r2SCAN, from the Fermi surface run on Cu2Sb-type MnAlGe in P4/nmm finished: average unscreened plasma frequency = 3.58 eV
r2SCAN, from the Fermi surface run on rhombohedral Ir₃Al₄ in R-3m finished: average unscreened plasma frequency = 5.21 eV
r2SCAN, from the Fermi surface run on monoclinic Dy₂NiIr in P2₁/m finished: average unscreened plasma frequency = 3.66 eV
r2SCAN, from the Fermi surface run on tetragonal Ni₆GaSi in P4/mmm finished: average unscreened plasma frequency = 2.65 eV
r2SCAN, from the Fermi surface run on orthorhombic HfTi₂C₃ in Immm finished: average unscreened plasma frequency = 3.64 eV
r2SCAN, from the Fermi surface run on hexagonal ReMnIr₆ in P-6m2 finished: average unscreened plasma frequency = 4.15 eV
r2SCAN, from the Fermi surface run on orthorhombic NbFeAl in Amm2 finished: average unscreened plasma frequency = 2.03 eV
r2SCAN, from the Fermi surface run on B19 MoRh finished: average unscreened plasma frequency = 6.96 eV
r2SCAN, from the Fermi surface run on LuCu4Al8 in I4/mmm finished: average unscreened plasma frequency = 4.49 eV
r2SCAN, from the Fermi surface run on orthorhombic ZrIrSi in Pnma finished: average unscreened plasma frequency = 2.88 eV
r2SCAN, from the Fermi surface run on orthorhombic Zr₂W₃Si₄ in Pnma finished: average unscreened plasma frequency = 2.64 eV
r2SCAN, from the Fermi surface run on tetragonal CeCoSi in P4/nmm finished: average unscreened plasma frequency = 2.99 eV
r2SCAN, from the Fermi surface run on tetragonal MnAl₃ in I4/mmm finished: average unscreened plasma frequency = 4.00 eV
r2SCAN, from the Fermi surface run on tetragonal Co₂ZnSi in P4/mmm finished: average unscreened plasma frequency = 4.19 eV
r2SCAN, from the Fermi surface run on orthorhombic Mn₅Co₆Ge in Immm finished: average unscreened plasma frequency = 2.70 eV
r2SCAN, from the Fermi surface run on tetragonal TiRh₄CdIn₂ in I4/mmm finished: average unscreened plasma frequency = 3.33 eV
r2SCAN, from the Fermi surface run on rhombohedral LaMg₂Ni₉ in R-3m finished: average unscreened plasma frequency = 3.05 eV
r2SCAN, from the Fermi surface run on tetragonal NiCu₂Zn in P4/mmm finished: average unscreened plasma frequency = 6.00 eV
r2SCAN, from the Fermi surface run on Fe2CoGa in F-43m finished: average unscreened plasma frequency = 6.43 eV
r2SCAN, from the Fermi surface run on LaCo2Ge2 in I4/mmm finished: average unscreened plasma frequency = 3.10 eV
r2SCAN+rVV10, from the Fermi surface run on In3Te4 in R-3m finished: average unscreened plasma frequency = 3.21 eV
r2SCAN, from the Fermi surface run on trigonal Fe₃Co₄Ge₂ in P-3m1 finished: average unscreened plasma frequency = 5.57 eV
r2SCAN, from the Fermi surface run on tetragonal Sc₃Rh₄Cu in P4/mmm finished: average unscreened plasma frequency = 4.56 eV
r2SCAN, from the Fermi surface run on Co2MnAl in Fm-3m finished: average unscreened plasma frequency = 2.24 eV